{"compound": "Bi4CdTe7", "space_group": "P-3m1", "method": "r2SCAN+rVV10", "lowest optical vibration at Γ [cm⁻¹]": 15, "highest vibration at Γ, with the longitudinal shift [cm⁻¹]": 146}
{"compound": "Ni3HgSnS2", "space_group": "R-3m, no. 166", "method": "r2SCAN", "formation energy [eV/atom]": -0.34}